Simulation summary

K2Ba10Ca2Ni7O27 (C2)
functional: r²SCAN
modulus of elasticity in shear: 49 GPa
elastic modulus (E): 127 GPa

MnScAlO4 (R3m)
functional: r²SCAN+U
modulus of elasticity in shear: 58 GPa
elastic modulus (E): 157 GPa

Mn7Sn (Amm2)
functional: r²SCAN
modulus of elasticity in shear: 51 GPa
elastic modulus (E): 124 GPa

V6ZnIn (P4/mmm)
functional: r²SCAN
modulus of elasticity in shear: 49 GPa
elastic modulus (E): 130 GPa

pyrochlore Bi2Ru2O7
functional: r²SCAN
modulus of elasticity in shear: 87 GPa
elastic modulus (E): 226 GPa

Ta3Ni4Sn4 (I-42m)
functional: r²SCAN
modulus of elasticity in shear: 61 GPa
elastic modulus (E): 160 GPa

LiPbMnTa2S5 (P3m1)
functional: r²SCAN
modulus of elasticity in shear: 31 GPa
elastic modulus (E): 83 GPa

Cs2Fe2HfO3(PO4)2 (R32)
functional: r²SCAN+U
modulus of elasticity in shear: 36 GPa
elastic modulus (E): 95 GPa

Cu2P2O7 (Fdd2)
functional: r²SCAN
modulus of elasticity in shear: 48 GPa
elastic modulus (E): 127 GPa

Sr3GdAl8O16 (P21)
functional: r²SCAN
modulus of elasticity in shear: 45 GPa
elastic modulus (E): 117 GPa

HfMoMn4Al2 (P4/mmm)
functional: r²SCAN
modulus of elasticity in shear: 63 GPa
elastic modulus (E): 156 GPa

Zn10Fe3P11S36 (P1)
functional: r²SCAN+rVV10
modulus of elasticity in shear: 19 GPa
elastic modulus (E): 47 GPa

ZrOsB4 (Pbam)
functional: r²SCAN
modulus of elasticity in shear: 172 GPa
elastic modulus (E): 429 GPa

TaRe4C5 (Amm2)
functional: r²SCAN
modulus of elasticity in shear: 276 GPa
elastic modulus (E): 676 GPa

YMn3O5 (P63/mmc)
functional: r²SCAN
modulus of elasticity in shear: 46 GPa
elastic modulus (E): 125 GPa

knebelite (MnFeSiO4)
functional: r²SCAN
modulus of elasticity in shear: 48 GPa
elastic modulus (E): 128 GPa

Ca2ZnIrO6 (P21/c)
functional: r²SCAN
modulus of elasticity in shear: 61 GPa
elastic modulus (E): 162 GPa

SrHI (P4/nmm)
functional: r²SCAN
modulus of elasticity in shear: 12 GPa
elastic modulus (E): 30 GPa

CaMg2I6 (P-31m)
functional: r²SCAN
modulus of elasticity in shear: 12 GPa
elastic modulus (E): 32 GPa

YFe2CAs (Cmcm)
functional: r²SCAN
modulus of elasticity in shear: 79 GPa
elastic modulus (E): 195 GPa

ErVGe (P4/nmm)
functional: r²SCAN
modulus of elasticity in shear: 61 GPa
elastic modulus (E): 153 GPa

Ti2W10Re3Mn (R-3m)
functional: r²SCAN
modulus of elasticity in shear: 140 GPa
elastic modulus (E): 361 GPa

BiInSe2 (R-3m)
functional: r²SCAN+rVV10
modulus of elasticity in shear: 23 GPa
elastic modulus (E): 59 GPa

Pt3CuIn2 (P6/mmm)
functional: r²SCAN
modulus of elasticity in shear: 43 GPa
elastic modulus (E): 118 GPa

FeOsO4 (P21212)
functional: r²SCAN+U
modulus of elasticity in shear: 94 GPa
elastic modulus (E): 246 GPa

NaCa3Mn8Si8 (P4/mmm)
functional: r²SCAN
modulus of elasticity in shear: 54 GPa
elastic modulus (E): 128 GPa

Cu3FeGaRh3O9 (P3m1)
functional: r²SCAN+U
modulus of elasticity in shear: 51 GPa
elastic modulus (E): 139 GPa

Li2Y2Ge2Mo9O24 (P3m1)
functional: r²SCAN+rVV10
modulus of elasticity in shear: 64 GPa
elastic modulus (E): 168 GPa

cubic CoSe2
functional: r²SCAN
modulus of elasticity in shear: 56 GPa
elastic modulus (E): 139 GPa

MnZn2As2 (Ima2)
functional: r²SCAN
modulus of elasticity in shear: 36 GPa
elastic modulus (E): 90 GPa

Rb3Y2(AsO4)3 (C2)
functional: r²SCAN
modulus of elasticity in shear: 35 GPa
elastic modulus (E): 88 GPa

ScWB4 (Cmmm)
functional: r²SCAN
modulus of elasticity in shear: 191 GPa
elastic modulus (E): 451 GPa